Computed values

Q: What does r2SCAN on r2SCAN+rVV10 geometries give for a surface W atom (bonded to 10 W, and to C and Al of the adsorbate; 0.1 Å above the adsorbate-free surface's top heavy atom) beside reacted AlMe2Cl (split into C2H6Al (on W) and Cl (on W)) on bare W(110) (coverage 0.88 per nm²) (remark: other products may be lower)?
A: The Bader atomic charge q(W) in the electronic ground state is 0.07 e and the final-state Bader charge of W, including the core-hole charge is -0.56 e.